Within r2SCAN molecular dynamics, the recoil ejection of HfF from the surface of a-HfO2, initially bare, with O swapped for 2 F at 7.5 nm⁻² (outward normal recoil of the entire HfF group, E = 8.571 eV (6 Hf-F bonds to the substrate, Hf depth 1.82 Å from the topmost atom), 1.19 nm² lateral cell, 0 K, 1 trajectory, ejected fragment = kicked atoms + ligands carried along − any that split off) (remark: may be off, as the trajectory didn't conserve energy well; a learned potential made the glass) is found to have a fragment magnetic moment from atomic-sphere integration, t = 20.04 fs of 0.00 μ_B, a fragment magnetic moment from atomic-sphere integration, t = 41.04 fs of 0.00 μ_B, a fragment magnetic moment from atomic-sphere integration, t = 69.59 fs of 0.00 μ_B, a fragment magnetic moment from atomic-sphere integration, t = 119.34 fs of 0.00 μ_B, a fragment magnetic moment from atomic-sphere integration, t = 179.34 fs of 0.00 μ_B and a fragment magnetic moment from atomic-sphere integration, t = 248.34 fs of 0.00 μ_B. The recoil ejection of SO from the surface of monolayer of MoS2, then modified (S replaced by 2 O: 2.9 per nm²) (outward normal recoil of the entire SO group, E = 2.449 eV (2 S-O bonds to the substrate, S depth 0.87 Å from the topmost atom), 1.40 nm² lateral cell, 0 K, 1 trajectory, ejected fragment = kicked atoms + ligands carried along − any that split off) was studied in r2SCAN molecular dynamics (remark: may be off, as the trajectory didn't conserve energy well), where its fragment magnetic moment from atomic-sphere integration, t = 469.8 fs equals 0.00 μ_B and its fragment magnetic moment from atomic-sphere integration, t = 556.8 fs equals 0.00 μ_B.